{"compound": "GaAs", "space_group": "F-43m", "system": "Ge on As's site at the As core of the 30° Shockley partial, Burgers vector 1/6⟨112⟩, line along ⟨110⟩, glide plane (111), core structure: glide set, with its core atoms paired along the line, one defect per 16.0 Å of line", "method": "HSE06 on r2SCAN geometries", "remark": "the same calculation in r2SCAN missed its lab check in Si; includes the potential of a charged line, which depends on the cell", "binding energy to the dislocation (positive = attractive) at a Fermi level 0.12 eV above the VBM [eV]": 0.64, "binding energy to the dislocation (positive = attractive) at a Fermi level 0.93 eV above the VBM [eV]": 0.64}